DFT results

| Crystal | Space group | Functional | Result |
|---|---|---|---|
| Cs₂CuPuBr₆ | C2/m | r²SCAN+rVV10 | me* (DOS) 7.1 m_0; effective density of states at the conduction band edge at 300 K 4.8e+20 cm^-3; energy separation to the next conduction band of the same spin 0.00 eV; energy distance to the bottom of the conduction band of opposite spin 1.65 eV; effective mass of holes 20 m_0; density-of-states mass md* for holes 10 m_0 |
| Y₃RhPd | P1̄ | DFT-r2SCAN | bulk elastic modulus 80 GPa |
| Ca₂RhZn₃Ge₄ | P4̄m2 | DFT-r2SCAN | reflectance (λ = 450 nm) 53 %; reflectance (λ = 550 nm) 51 %; reflectance (λ = 633 nm) 55 %; reflectance (λ = 650 nm) 57 % |
| Ta₂VRh₉ | P4/mmm | DFT-r2SCAN | unscreened free-carrier plasma energy ħω_p 5.21 eV; minimum Drude plasma frequency over polarization directions 4.88 eV; lowest plasmon frequency 9.80 eV; solar absorptance αs (opaque) 35 %; luminous transmittance of a 10 nm thick film 9 %; bandwidth of hyperbolic dispersion 0.00 eV |
| TiPd₄Cu | C2/m | DFT-r2SCAN | Ti 3d orbital occupancy per atom 2.6; Ti 3d-band center vs. EF (occupied states) -2.67 eV; Pd 4d orbital occupancy per atom 9.3; Pd 4d-band center vs. EF (occupied states) -3.06 eV; Cu 3d orbital occupancy per atom 9.7; Cu 3d-band center vs. EF (occupied states) -2.55 eV |
| CoRh₂GeO₆ | R3 | r²SCAN+U | modulus of the germanium nuclear quadrupole coupling e²Qq/h 14.0 MHz; highest nuclear quadrupole resonance frequency of germanium 2.34 MHz |
| CsBa₂Cr₂H₁₁ | I4/mmm | DFT-r2SCAN | energy above hull (E_hull) 0.0 meV atom⁻¹; cohesive energy of the solid 2.73 eV/atom; density ρ 3.46 g/cm3 |
| SrPd₉Al₂ | I4₁/amd | DFT-r2SCAN | Pd 4d orbital occupancy per atom 9.4; Pd 4d-band center vs. EF (occupied states) -2.72 eV; Al 3p orbital occupancy per atom 2.0; Al 3p-band center vs. EF (occupied states) -3.79 eV |